r2SCAN predicts that NiRuP [P4/nmm] has a ratio of absorption cross-section to particle volume for a small sphere suspended in water at wavelengths of 400 to 700 nm of 16 μm²/μm³ and a ratio of absorption cross-section to particle volume for a small sphere suspended in water at wavelengths of 700 to 1350 nm of 5.3 μm²/μm³.
r2SCAN gives CuAsSe [P-3m1] a ratio of absorption cross-section to particle volume for a small sphere suspended in water at wavelengths of 400 to 700 nm of 17 μm²/μm³ and a ratio of absorption cross-section to particle volume for a small sphere suspended in water at wavelengths of 700 to 1350 nm of 11 μm²/μm³.
r2SCAN gives TiPt2Zn [I4/mmm] a ratio of absorption cross-section to particle volume for a small sphere suspended in water at wavelengths of 400 to 700 nm of 9.2 μm²/μm³ and a ratio of absorption cross-section to particle volume for a small sphere suspended in water at wavelengths of 700 to 1350 nm of 4.2 μm²/μm³.
r2SCAN predicts that Pt4Cu3 [R3] has a ratio of absorption cross-section to particle volume for a small sphere suspended in water at wavelengths of 400 to 700 nm of 14 μm²/μm³ and a ratio of absorption cross-section to particle volume for a small sphere suspended in water at wavelengths of 700 to 1350 nm of 2.6 μm²/μm³.
r2SCAN+rVV10 gives Ba4IrAuI2 [P2/m] a ratio of absorption cross-section to particle volume for a small sphere suspended in water at wavelengths of 400 to 700 nm of 12 μm²/μm³ and a ratio of absorption cross-section to particle volume for a small sphere suspended in water at wavelengths of 700 to 1350 nm of 12 μm²/μm³.
r2SCAN predicts that TaNbPd6 [Pmm2] has a ratio of absorption cross-section to particle volume for a small sphere suspended in water at wavelengths of 400 to 700 nm of 8.4 μm²/μm³ and a ratio of absorption cross-section to particle volume for a small sphere suspended in water at wavelengths of 700 to 1350 nm of 3.5 μm²/μm³.
r2SCAN gives Zr3AuN [Cmcm] a ratio of absorption cross-section to particle volume for a small sphere suspended in water at wavelengths of 400 to 700 nm of 18 μm²/μm³ and a ratio of absorption cross-section to particle volume for a small sphere suspended in water at wavelengths of 700 to 1350 nm of 5.0 μm²/μm³.
r2SCAN predicts that LaZrZn2 [P4/mmm] has a ratio of absorption cross-section to particle volume for a small sphere suspended in water at wavelengths of 400 to 700 nm of 14 μm²/μm³ and a ratio of absorption cross-section to particle volume for a small sphere suspended in water at wavelengths of 700 to 1350 nm of 4.9 μm²/μm³.
r2SCAN predicts that Yb2Ge [Pnma] has a ratio of absorption cross-section to particle volume for a small sphere suspended in water at wavelengths of 400 to 700 nm of 13 μm²/μm³ and a ratio of absorption cross-section to particle volume for a small sphere suspended in water at wavelengths of 700 to 1350 nm of 6.5 μm²/μm³.
r2SCAN predicts that V7Co [I4/mmm] has a ratio of absorption cross-section to particle volume for a small sphere suspended in water at wavelengths of 400 to 700 nm of 11 μm²/μm³ and a ratio of absorption cross-section to particle volume for a small sphere suspended in water at wavelengths of 700 to 1350 nm of 3.4 μm²/μm³.
r2SCAN gives ZrCu4ZnAl2 [R-3m] a ratio of absorption cross-section to particle volume for a small sphere suspended in water at wavelengths of 400 to 700 nm of 16 μm²/μm³ and a ratio of absorption cross-section to particle volume for a small sphere suspended in water at wavelengths of 700 to 1350 nm of 5.5 μm²/μm³.
r2SCAN gives La2Pd5Si2 [P4/mmm] a ratio of absorption cross-section to particle volume for a small sphere suspended in water at wavelengths of 400 to 700 nm of 19 μm²/μm³ and a ratio of absorption cross-section to particle volume for a small sphere suspended in water at wavelengths of 700 to 1350 nm of 4.8 μm²/μm³.
r2SCAN gives Pd2AuAl3 [P4/mmm] a ratio of absorption cross-section to particle volume for a small sphere suspended in water at wavelengths of 400 to 700 nm of 19 μm²/μm³ and a ratio of absorption cross-section to particle volume for a small sphere suspended in water at wavelengths of 700 to 1350 nm of 6.4 μm²/μm³.
r2SCAN predicts that Mg3Rh2Au [Cmmm] has a ratio of absorption cross-section to particle volume for a small sphere suspended in water at wavelengths of 400 to 700 nm of 21 μm²/μm³ and a ratio of absorption cross-section to particle volume for a small sphere suspended in water at wavelengths of 700 to 1350 nm of 4.7 μm²/μm³.
r2SCAN gives Y3Ru2Zn9 [Immm] a ratio of absorption cross-section to particle volume for a small sphere suspended in water at wavelengths of 400 to 700 nm of 21 μm²/μm³ and a ratio of absorption cross-section to particle volume for a small sphere suspended in water at wavelengths of 700 to 1350 nm of 4.4 μm²/μm³.
r2SCAN gives TiMnCo2 [P4/mmm] a ratio of absorption cross-section to particle volume for a small sphere suspended in water at wavelengths of 400 to 700 nm of 7.6 μm²/μm³ and a ratio of absorption cross-section to particle volume for a small sphere suspended in water at wavelengths of 700 to 1350 nm of 3.8 μm²/μm³.